Simulation summary

At the TASK on r2SCAN geometries level, Zn2SnO4 (P4122) with 6.25% Cl substitution for O (3.1×10²¹ cm⁻³) (periodic array of neutral dopants, site beside 3 Zn and 1 Sn, at the undoped r2SCAN lattice, no spin-orbit coupling) (remark: not checked against measurements) shows a doping-induced valence band edge shift (aligned at the host cores) of -0.098 eV, a fraction of spectral weight preserved at the valence band edge of 85 %, an atom-projected weight of Cl at the valence band edge EV of 1.1 %, a doping-induced conduction band edge shift (aligned at the host cores) of -0.141 eV, a spectral weight retained by the conduction band edge of 94 % and a Cl character of the CBM of 2.6 %. At the HSE06 on r2SCAN geometries level, InAs (F-43m) with Cl replacing 3.12% of the As atoms (5.6×10²⁰ cm⁻³) (periodic array of neutral dopants, at the undoped r2SCAN+rVV10 lattice, site symmetry mm2, no spin-orbit coupling) (remark: not checked against measurements; the host is distorted throughout the cell) shows a doping-induced valence band edge shift (aligned at the host cores) of -0.058 eV, a fraction of spectral weight preserved at the valence band edge of 88 % and an atom-projected weight of Cl at the valence band edge EV of 0.6 %. According to DFT (r2SCAN), InSb (F-43m) with Bi replacing 6.25% of the Sb atoms (9.0×10²⁰ cm⁻³) (periodic array of neutral dopants, at the undoped r2SCAN+rVV10 lattice, no spin-orbit coupling) (remark: not checked against measurements) has a doping-induced valence band edge shift (aligned at the host cores) of 0.030 eV, a fraction of spectral weight preserved at the valence band edge of 99 %, an atom-projected weight of Bi at the valence band edge EV of 5.1 %, a doping-induced conduction band edge shift (aligned at the host cores) of -0.049 eV, a spectral weight retained by the conduction band edge of 99 % and a Bi character of the CBM of 2.6 %. At the DFT (r2SCAN) level, Cd-substituted GaAlAs2 (P-4m2, 6.25% of Ga atoms replaced, dopant density 6.8×10²⁰ cm⁻³) (ordered alloy, periodic array of neutral dopants, at the undoped r2SCAN lattice, no spin-orbit coupling) (remark: not checked against measurements) shows a doping-induced valence band edge shift (aligned at the host cores) of 0.107 eV, a fraction of spectral weight preserved at the valence band edge of 92 %, an atom-projected weight of Cd at the valence band edge EV of 3.4 %, a doping-induced conduction band edge shift (aligned at the host cores) of 0.072 eV, a spectral weight retained by the conduction band edge of 87 % and a Cd character of the CBM of 0.4 %. According to DFT (r2SCAN), Mg-doped SiGe (F-43m, 6.25% of Si sites substituted, 1.5×10²¹ cm⁻³) (ordered alloy, periodic array of neutral dopants, at the undoped r2SCAN lattice, no spin-orbit coupling) (remark: not checked against measurements) has a doping-induced valence band edge shift (aligned at the host cores) of 0.407 eV, a fraction of spectral weight preserved at the valence band edge of 75 %, an atom-projected weight of Mg at the valence band edge EV of 2.5 %, a doping-induced conduction band edge shift (aligned at the host cores) of 0.149 eV, a spectral weight retained by the conduction band edge of 94 % and a Mg character of the CBM of 0.8 %. At the DFT (r2SCAN) level, MgZnO2 (Pmc21) with Sb on 3.12% of the Zn sites (6.6×10²⁰ cm⁻³) (ordered alloy, periodic array of neutral dopants, at the undoped r2SCAN lattice, site symmetry m, no spin-orbit coupling) (remark: not checked against measurements; another form is close in energy, and other methods may prefer it) shows a doping-induced valence band edge shift (aligned at the host cores) of -0.016 eV, a fraction of spectral weight preserved at the valence band edge of 94 %, an atom-projected weight of Sb at the valence band edge EV of 0.0 %, a doping-induced conduction band edge shift (aligned at the host cores) of 0.225 eV, a spectral weight retained by the conduction band edge of 80 % and a Sb character of the CBM of 6.4 %. At the HSE06 on r2SCAN geometries level, α-Ga2O3 (R-3c) with Si on 6.25% of the Ga sites (2.6×10²¹ cm⁻³) (periodic array of neutral dopants, at the undoped r2SCAN lattice, no spin-orbit coupling) (remark: not checked against measurements) shows a doping-induced valence band edge shift (aligned at the host cores) of -0.024 eV, a fraction of spectral weight preserved at the valence band edge of 92 %, an atom-projected weight of Si at the valence band edge EV of 0.1 %, a doping-induced conduction band edge shift (aligned at the host cores) of -0.364 eV, a spectral weight retained by the conduction band edge of 99 % and a Si character of the CBM of 2.1 %. According to LAK on r2SCAN geometries, Zn-site-doped ZnO (P63mc, [V]/([V]+[Zn]) = 2.78%, N_V = 1.2×10²¹ cm⁻³) (periodic array of neutral dopants, at the undoped r2SCAN lattice, no spin-orbit coupling) (remark: not checked against measurements) has a doping-induced valence band edge shift (aligned at the host cores) of -0.033 eV, a fraction of spectral weight preserved at the valence band edge of 87 %, an atom-projected weight of V at the valence band edge EV of 0.2 %, a valence-band-edge spin splitting ΔEv (minority − majority) of 0.003 eV, a doping-induced conduction band edge shift (aligned at the host cores) of 0.011 eV and a spectral weight retained by the conduction band edge of 99 %. According to LAK on r2SCAN geometries, In-doped ZnSe (F-43m, 6.25% of Zn sites substituted, 1.4×10²¹ cm⁻³) (periodic array of neutral dopants, at the undoped r2SCAN lattice, no spin-orbit coupling) (remark: not checked against measurements; its carriers are neither clearly free nor bound) has a doping-induced valence band edge shift (aligned at the host cores) of 0.003 eV, a fraction of spectral weight preserved at the valence band edge of 97 %, an atom-projected weight of In at the valence band edge EV of 0.8 % and a valence-band-edge spin splitting ΔEv (minority − majority) of 0.025 eV. According to TASK on r2SCAN geometries, wurtzite CdS (P63mc) with an I-for-S substitution level of 1.39%, 2.8×10²⁰ per cm³ (periodic array of neutral dopants, at the undoped r2SCAN+rVV10 lattice, no spin-orbit coupling) (remark: not checked against measurements) has a doping-induced valence band edge shift (aligned at the host cores) of -0.010 eV, a fraction of spectral weight preserved at the valence band edge of 98 %, an atom-projected weight of I at the valence band edge EV of 0.2 %, a doping-induced conduction band edge shift (aligned at the host cores) of -0.034 eV, a spectral weight retained by the conduction band edge of 99 % and an I character of the CBM of 0.4 %. At the DFT (r2SCAN) level, substitutionally In-doped MgZnO2 (Pmc21), In_Zn on 3.12% of the Zn sites, 6.6×10²⁰ cm⁻³ (ordered alloy, periodic array of neutral dopants, at the undoped r2SCAN lattice, no spin-orbit coupling) (remark: not checked against measurements) shows a doping-induced valence band edge shift (aligned at the host cores) of -0.017 eV, a fraction of spectral weight preserved at the valence band edge of 96 %, an atom-projected weight of In at the valence band edge EV of 0.0 %, a doping-induced conduction band edge shift (aligned at the host cores) of -0.142 eV, a spectral weight retained by the conduction band edge of 96 % and an In character of the CBM of 8.2 %. At the LAK on r2SCAN geometries level, Tl-doped InGaZnO4 (R3m, 6.25% of Zn sites, 7.7×10²⁰ cm⁻³) (crystal with Ga and Zn in separate layers, periodic array of neutral dopants, at the undoped r2SCAN lattice, no spin-orbit coupling) (remark: not checked against measurements) shows a doping-induced valence band edge shift (aligned at the host cores) of -0.050 eV, a fraction of spectral weight preserved at the valence band edge of 94 %, an atom-projected weight of Tl at the valence band edge EV of 0.3 %, a doping-induced conduction band edge shift (aligned at the host cores) of -0.189 eV, a spectral weight retained by the conduction band edge of 92 % and a Tl character of the CBM of 8.3 %. According to DFT (r2SCAN), the P6₃mc phase of GaN with 1.39% of its nitrogen atoms replaced by fluorine (6.1×10²⁰ cm⁻³) (periodic array of neutral dopants, at the undoped r2SCAN lattice, site symmetry m, no spin-orbit coupling) (remark: not checked against measurements; another form is close in energy, and other methods may prefer it) has a doping-induced valence band edge shift (aligned at the host cores) of -0.041 eV, a fraction of spectral weight preserved at the valence band edge of 95 % and an atom-projected weight of F at the valence band edge EV of 0.1 %. At the TASK on r2SCAN geometries level, AlAs (F-43m) with Zn replacing 1.56% of the Al atoms (3.4×10²⁰ cm⁻³) (periodic array of neutral dopants, at the undoped r2SCAN lattice, no spin-orbit coupling) (remark: not checked against measurements) shows a doping-induced valence band edge shift (aligned at the host cores) of 0.091 eV, a fraction of spectral weight preserved at the valence band edge of 86 %, an atom-projected weight of Zn at the valence band edge EV of 3.3 %, a doping-induced conduction band edge shift (aligned at the host cores) of 0.034 eV, a spectral weight retained by the conduction band edge of 99 % and a Zn character of the CBM of 0.6 %. According to LAK on r2SCAN geometries, GaAs (F-43m) with Hf on 1.56% of the Ga sites (3.4×10²⁰ cm⁻³) (periodic array of neutral dopants, at the undoped r2SCAN lattice, no spin-orbit coupling) (remark: not checked against measurements) has a doping-induced valence band edge shift (aligned at the host cores) of -0.049 eV, a fraction of spectral weight preserved at the valence band edge of 97 %, an atom-projected weight of Hf at the valence band edge EV of 1.2 %, a valence-band-edge spin splitting ΔEv (minority − majority) of 0.003 eV, a doping-induced conduction band edge shift (aligned at the host cores) of 0.017 eV and a spectral weight retained by the conduction band edge of 95 %. According to TASK on r2SCAN geometries, SiGe (F-43m) with Se replacing 1.56% of the Si atoms (3.7×10²⁰ cm⁻³) (ordered alloy, periodic array of neutral dopants, at the undoped r2SCAN lattice, site symmetry -43m, no spin-orbit coupling) (remark: not checked against measurements; its carriers are neither clearly free nor bound) has a doping-induced valence band edge shift (aligned at the host cores) of -0.048 eV, a fraction of spectral weight preserved at the valence band edge of 98 % and an atom-projected weight of Se at the valence band edge EV of 0.9 %.